Simulation summary

When gaseous Ni(CO)3(CNMe) (name: tricarbonyl(methyl isocyanide)nickel) is calculated with ωB97M-V//ωB97X-D3(BJ) (remark: not checked against measurements), the VDE of the anion (dissociated into weakly bound fragments) is 1.44 eV.

When a Ru atom (in HORu; bonded to O, and to 2 O of the surface) of the adsorbed product of the step O-Ru(EtCp)* + H2O + H2O → O-Ru(OH)* + EtCpH + H2O (earlier: Ru(EtCp)(dmpd) binds at O-H and loses dmpd as Hdmpd; dmpd = 2,4-dimethylpentadienyl) on silanol-terminated SiO2 (α-cristobalite, (101) face) with 4.9 single ≡Si–OH sites per nm² (coverage 0.61 per nm²) is calculated with r2SCAN+rVV10 (remark: the product may have lower forms), the bond length d(Ru-O) is 1.95 Å, the minimum adsorbate–substrate bond length d(Ru–O) is 1.96 Å, the d_max(Ru–O_surf) is 2.47 Å and the z coordinate relative to the highest non-hydrogen atom of the slab without adsorbate is 0.7 Å.

When a Si-for-Y substitution neighboring a Si-for-Y substitution in C-type Y2O3 (charge +2, C1 symmetry, local vibrational mode: the 5th highest of 8) is calculated with r2SCAN meta-GGA (remark: its lab check passed, but had no case like this), the harmonic vibrational frequency is 763 cm-1, the harmonic LVM frequency (²⁸Si → ³⁰Si at both defect Si atoms) is 752 cm-1 and the harmonic vibrational frequency with ¹⁸O substituted for ¹⁶O at an O site 1.69 Å from the defect Si atom is 748 cm-1.

When the removal of one surface atom as SiF(g) on Si(111) whose top-layer Si atoms each carry one F (1.15 nm² cell) is calculated with rev-vdW-DF2//r2SCAN+rVV10 (remark: not checked against measurements; an upper bound), the E_removal (easiest site found, any ligands from the surface) is 5.43 eV.

We ran r2SCAN meta-GGA on Ga on Al's site next to Y on Al's site in alpha-Al2O3 (R-3c) (in its lowest form at each charge) (remark: not checked against measurements) and found that its charge-state transition level (0/2-) referenced to the VBM is 6.50 eV, its pressure coefficient of ε(0/-2) − EV is 43 meV/GPa and its pressure coefficient of the energy separation from the (0/-2) level up to the CBM is 7 meV/GPa.

We ran HSE06 on r2SCAN geometries on a Zn atom (bonded to 3 O; 3.78 Å from the defect) at an O vacancy (charge 0; the missing O was bonded to 1 In and 2 Zn; nearest metals Zn at 1.7 Å, In at 1.8 Å, Zn at 2.3 Å, Zn at 3.4 Å and Zn at 3.5 Å) in non-crystalline In-Zn oxide of metal composition In:Zn = 1:1 (remark: such values missed their lab check; a learned potential made the glass; the structure isn't a minimum in HSE06) and found that its ⁶⁷Zn NQCC (C_Q) is 48.4 MHz.

We ran rev-vdW-DF2 on an ordered monolayer of the alkyne C10H18 (R-C≡CH → RCC* + ½ H2, R = octyl) on unfunctionalized RuAl(110) (3.99 molecules per nm², 1 per cell) (remark: this kind of calculation missed its lab check; r2SCAN+rVV10's magnetism here may be an artefact; such tilts were far too large) and found that its θ_tilt of the chains (vs surface normal) is 44 °.

When Pt at the Σ19 symmetric tilt grain boundary of bcc Mo with boundary plane (116) and tilt axis [1-10] (substituting for Mo 0.9 Å from the boundary plane, one solute atom per 0.61 nm²) is calculated with r2SCAN meta-GGA (remark: this method missed its lab check), the ΔE_seg (bulk Mo substitutional reference, negative = exothermic segregation) is -1.27 eV.